Formula & System & Method & Remark & C_Q(⁷¹Ga) [MHz] \\
\hline
non-crystalline InGaZnO$_4$ formed by cooling at 3 kelvin per picosecond & Ga atom (bonded to 4 O; 3.91 Å from the defect) at an O vacancy holding two H (charge +2; as one H on metal and a hydroxyl; the missing O was bonded to 2 In and 1 Ga; nearest metals Ga at 1.9 Å, In at 2.0 Å, In at 2.3 Å, Ga at 3.3 Å and Zn at 3.6 Å) & HSE06 on r2SCAN geometries & such values missed their lab check; a learned potential made the glass & -18.7 \\